First-principles data

amorphous SiO₂ with an OH coverage of 4.1 nm⁻², etch step (*O)2Si(OH)2 + HF(g) → (*O)SiF(OH)2 + *OH (HF breaking the Si-O back bond), site with one Si atom initially bonded to four O atoms (1.60, 1.63, 1.64, 1.64 Å), 1.45 nm² surface cell
functional: HSE06-D3(BJ)//r²SCAN+rVV10
remark: not checked against measurements; one patch of a glass that a learned potential made; one site of one small amorphous model; the surface is metastable, as it has a lower form
ΔE_ads before reaction (negative if bound): -0.57 eV

fluorinated rutile-phase TiO₂(110) in a rearranged configuration with bridging and terminal fluorine, at an adsorbed HF loading of 5.2/nm², simulation cell with a 1.15 nm² cross-section parallel to the surface
functional: r²SCAN+rVV10
remark: a rebuilt layer, which a real surface needn't reach; sensitive to the slab's thickness
average Bader charge on added F atoms coordinated to 1 Ti: -0.61 e
mean F-Ti bond length for added F bonded to 1 Ti: 1.769 Å

the gas-phase dissociative ionization e⁻ + Si(NEtMe)(OMe)2 → Si(OMe)2⁺ + NEtMe + 2 e⁻
functional: r²SCAN-D4//ωB97X-D3(BJ)
remark: not checked against measurements
reaction threshold energy from thermochemistry at 0 K: 10.24 eV

elementary step CpAl(N(CH₃)₂)2* → CpAl(N(CH₃)₂)* + N(CH₃)₂* over Al₃Sc(111) with mixed Al/Sc termination
functional: r²SCAN+rVV10//rev-vdW-DF2
remark: this method puts whole depositions too far uphill
reaction energy E_rxn, non-interacting separate adsorbates: -0.18 eV

Ru (P63/mmc), free-standing 0.21 nm thick (0001) film, 1 atomic layer
functional: DFT-r2SCAN
remark: magnetic here, unlike the bulk, perhaps spuriously
largest local magnetic moment on any atom: 2.02 Bohr magnetons
Σμ_i over all atoms in the 1-atom cell: 2.02 Bohr magnetons

amorphous HfO2 with 6.7 OH per nm², reaction O-H* + Hf(MeCp)2Me(OMe) → O-Hf(MeCp)2Me* + MeOH (Hf(MeCp)2Me(OMe) = methoxo(methyl)bis(methylcyclopentadienyl)hafnium) at a full inhibitor layer of acetylacetone (enol) (bound by Hacac + OH* → C5H7O2* + H2O; 3.3 per nm²), 1.19 nm² cell
functional: r²SCAN+rVV10
remark: a spectator ligand has slipped on or left its metal; a surface atom is drawn up, over an unknown barrier; an unconfirmed saddle; one patch of a glass that a learned potential made
Bader charge of the reacting H atom at the transition state: 0.62 e
Bader charge of the reacting Hf atom at the transition state: 2.33 e

gas-phase reaction MgCp(OiPr) → MgCp + OiPr
functional: a collision-limit estimate on ωB97M(2)//PBE0-D3(BJ)
remark: not checked against measurements
log₁₀ of the upper-bound high-pressure-limit rate coefficient in s⁻¹ at 200 °C: -25.6
log₁₀ of the upper-bound high-pressure-limit rate coefficient in s⁻¹ at 300 °C: -18.0
log₁₀ of the upper-bound high-pressure-limit rate coefficient in s⁻¹ at 400 °C: -12.6

InGaZnO₄ in the amorphous phase, O atom (bonded to 2 In, 1 Ga and 1 Zn; to 1 In, 1 Ga and 1 Zn without the defect; 2.72 Å from the defect) at interstitial H (charge -1; as H on metal; nearest metals Zn at 1.8 Å, In at 1.8 Å, In at 2.6 Å, In at 3.2 Å and Ga at 3.3 Å)
functional: HSE06 on r²SCAN geometries
remark: such values missed their lab check; a learned potential made the glass; usually not the lowest form at this charge; includes a lasting rearrangement of the glass; the sign means little, as η is near 1
¹⁷O quadrupolar coupling constant C_Q: 2.54 MHz

reaction Mo((CH3)3CN)2(N(CH3)2)2(g) + 6 H2O2(g) → Mo(s) + 12 CO(g) + 21 H2(g) + 2 N2(g)
functional: ωB97M(2) with measured sublimation enthalpies
remark: the same calculation in ωB97M-V missed its lab check
heat of reaction at 298 K (ΔH): -3.84 eV

vanadium cobalt boride (VCoB₃) (Cmcm), after r2SCAN structural relaxation, unit cell with c < a < b
functional: HSE06 + Boltzmann transport with a constant mean free path
remark: the same calculation in r2SCAN missed its lab check; the mean Hall coefficient's sign depends on the scattering that is assumed; so anisotropic that a polycrystal's value can lie far from the mean
ordinary Hall effect (OHE) coefficient in a weak a-axis magnetic field at 295 K (negative for electrons): -0.085 ×10⁻¹⁰ m³/C
low-field Hall coefficient R_0 for H ∥ b at T = 295 K: -1.54 ×10⁻¹⁰ m³/C
low-field ordinary Hall coefficient R_H at 295 K for B ∥ c: 2.13 ×10⁻¹⁰ m³/C
direction-averaged ordinary low-field Hall coefficient R_H at 295 K (negative for electrons): 0.170 ×10⁻¹⁰ m³/C

the gas-phase reaction Al(C2H5)2(EtCp) → AlH(C2H5)(EtCp) + C2H4
functional: rev-vdW-DF2//PBE0-D3(BJ)
remark: the same calculation in ωB97M-V missed its lab check
molar enthalpy of reaction at 298 K: 106.7 kJ mol⁻¹

chlorine-covered germanium (111) surface, reaction SiH2(g) + Cl* → SiH2Cl* (insertion in a surface bond) at a surface Ge atom, cell cross-section 1.25 nm² parallel to the surface
functional: r²SCAN+rVV10
remark: other bonds change too; the saddle covers only part of the step
ZPE correction to the activation barrier, measured from the start of the path: 0.00 eV

wurtzite GaN, boron incorporated on the gallium sublattice next to oxygen incorporated on the nitrogen sublattice, most stable configuration of each charge state
functional: DFT-r2SCAN
remark: not checked against measurements
ΔV_rel (q = +1, E_F = E_V): -8.2 Å3
ΔV_rel (q = +1, E_F = E_C): -2.5 Å3
linear strain dependence of the formation energy under in-plane biaxial tension on (001), defect charge +1, Fermi level pinned at the valence band edge: 72 meV/%
strain derivative of the defect formation energy for uniaxial stress along [100] (tensile strain positive), charge state +1, E_F at the VBM, minimum over defect orientations: -12 meV/%
maximum strain derivative of the defect formation energy over orientations, uniaxial tension along [100], charge state +1, Fermi level at the VBM: 98 meV/%

saturated AlN(10-10) with one Al–NH₂ bond per topmost Al and one N–H bond per topmost N, band of the rock of CH3 bonded to Si (the highest in wavenumber of 3 such; 3 modes per cell) at the reacting site after the step N-H* + SiMe3(NMe2) → N-SiMe3* + HNMe2, cell covering 0.9 square nanometres
functional: r²SCAN+rVV10
remark: the product may have lower forms
participation of the named motion in the band: 79 %

electron-impact fragmentation of ScI₂ gas into the cation ScI⁺ and the atomic anion I⁻
functional: ωB97M-V//ωB97X-D3(BJ)
remark: not checked against measurements
reaction threshold energy from thermochemistry at 0 K: 7.08 eV

the gas-phase ion-pair formation e⁻ + MnOF → MnO⁺ + F⁻ + e⁻
functional: ωB97M-V//ωB97X-D3(BJ)
remark: not checked against measurements; spin-contaminated
reaction threshold energy from thermochemistry at 0 K: 10.09 eV

otherwise clean Si(001)-2×1, calculated in a cell of four dimers, reaction H* + H* → H2(g) (recombinative desorption) at the two atoms of one dimer (Si-H and Si-H), cell cross-section 1.18 nm² parallel to the surface
functional: RPBE//r²SCAN+rVV10
remark: not checked against measurements
reaction energy with products at infinite separation: 1.68 eV
surface reaction energy excluding product desorption: 1.70 eV
desorption energy of the gaseous product: -0.02 eV

amorphous In-Ga-Zn-O (In:Ga:Zn = 1:2:1), O atom (bonded to 1 In and 2 Ga at 1.85 to 2.23 Å) (the higher in coupling of 2 such), non-defective cell, melt-quench realization 1
functional: DFT-r2SCAN
remark: such values missed their lab check; a learned potential made the glass
¹⁷O quadrupolar coupling constant C_Q: 4.82 MHz
electric field gradient asymmetry parameter: 0.44

CH₃C(O)CHC(CH₂)O* dissociation into CH₃C(CH)O* and CH₂CO* on Cu(111)
functional: optB88-vdW//rev-vdW-DF2
remark: not checked against measurements
reaction energy E_rxn, non-interacting separate adsorbates: 1.31 eV

(10-15) twin boundary of WC (WC structure)
functional: RPBE
remark: not checked against measurements; a lower structure may exist
grain boundary energy per unit area: 3.094 J m-2

gas-phase dissociative ionization e⁻ + SiMe2(OH)2 → SiMe2(OH) + OH⁺ + 2 e⁻
functional: ωB97M-V//ωB97X-D3(BJ)
remark: not checked against measurements
reaction threshold energy from thermochemistry at 0 K: 18.77 eV

H-precovered Si₀.₇₅Ge₀.₂₅(001)-(2×1), reaction site excepted, reaction SiH2Cl2(g) → SiH2Cl* + Cl* (dissociative adsorption) at the two atoms of one dimer (bare Si and bare Si), cell cross-section 2.41 nm² parallel to the surface
functional: transition-state theory on rev-vdW-DF2//r²SCAN+rVV10
remark: r2SCAN+rVV10 missed its lab check on barriers; one random arrangement of the alloy
log₁₀ of the first-order rate constant for reaction from the adsorbed state, in s⁻¹, at 800 °C: 11.3
log₁₀ of the first-order rate constant for reaction from the adsorbed state, in s⁻¹, at 1000 °C: 11.4

adsorbate-free β-Si₃N₄(0001), etch step *NH + HCl(g) → Cl (on 1 Si) + *NH-H (HCl splitting its H-Cl bond; once the site has reacted with 1 HCl), computational cell spanning 1.50 nm² in the surface plane
functional: r²SCAN+rVV10
remark: the surface is metastable, as it has a lower form; charges from the smooth valence density
q_Bader summed over the atoms from the gas (adsorbed product state): -0.24 e

gaseous CoI(CO), name: carbonyliodocobalt
functional: r²SCAN-D4//ωB97X-D3(BJ)
remark: not checked against measurements; a ground state's spin is unsure
adiabatic IP: 8.62 eV